Ba2AuCu in R3m by r2SCAN+SOC (remark: doubtful: it includes the strain energy of another functional's geometry) => formation energy from the elements -0.41 eV per atom
CsMgN<sub>3</sub>O<sub>6</sub> in R3, no. 146 by hybrid DFT (HSE06) => computed energy band gap 4.74 eV